Within RPBE on rescaled rev-vdW-DF2 geometries, inward diffusion of H at the Si/Ti-terminated Ti5Si3(0001) surface (the most weakly bound atom of an adsorbed layer of 10.4 H atoms/nm² (5 per cell), with the others left on the surface, from its most stable site up to 2.15 Å deep to that 2.15 to 4.3 Å deep) (remark: not checked against measurements) is found to have a ZPE-uncorrected overall barrier of 0.31 eV. An ordered monolayer of the carboxylic acid C9H18O2 (R-COOH → RCOO* + H*, R = octyl, H* on a surface anion) on bare (101)-oriented anatase TiO2 substrate (5.17 molecules per nm², 2 per cell) was studied in BEEF-vdW on rev-vdW-DF2 geometries (remark: not checked against measurements), where its monolayer formation energy per molecule from the uncoated substrate and the vapor (negative values favorable) equals -1.23 eV.